First-principles data

| compound | space group | system | method | estimated relative weight of Co states in the Fermi-level PDOS [%] | estimated relative weight of Si states in the Fermi-level PDOS [%] | estimated relative weight of H states in the Fermi-level PDOS [%] |
|---|---|---|---|---|---|---|
| CoSi2 | Fm-3m | randomly placed interstitial H atoms, 2.9 per 100 lattice sites | r2SCAN on PBEsol geometries | 78 | 22 | 0.0 |